bare (111)-oriented iridium surface, surface Ir atom (bonded to 9 Ir, and to C of the adsorbate; 0.2 Å above the adsorbate-free surface's top heavy atom) beside intact adsorbed CoCp(CO)2, coverage 0.98 per nm²
functional: r2SCAN+rVV10
remark: partly dissociated, with a bond stretched by over 18%; at best metastable, as a reacted form is lower
shortest Ir-Ir bond distance: 2.69 Å
maximum bond distance r_max(Ir–Ir): 2.89 Å
d(Ir–C_ads): 1.91 Å